DFT results

InHf₂C [R3m, #160] by r²SCAN+rVV10 -> mean atomic volume 17.4 Å^3/atom